First-principles data

Mn$_{2}$CoNi [Pmmm, orthorhombic] by GGA-PBE => electronic DOS in a window of about ±0.4 eV centered on the Fermi energy 1.248 states/eV per atom, largest on-site spin moment 2.147 μB
Co$_{8}$Ni$_{5}$B$_{4}$ [Cmmm, orthorhombic] by GGA-PBE => largest on-site spin moment 1.110 μB
TiNbCSi [R3m, rhombohedral], pressurized to 6 GPa by r2SCAN meta-GGA => electronic DOS in a window of about ±0.2 eV centered on the Fermi energy 0.544 states/eV per atom, Fermi velocity averaged over the Fermi surface 4.567 10⁵ m/s
Sr$_{2}$HfTaO$_{6}$ [P4/mmm, tetragonal] by SevenNet-0 (machine-learned potential) (remark: without LO-TO splitting) => highest phonon wavenumber at q = 0 (without LO–TO splitting) 648 cm-1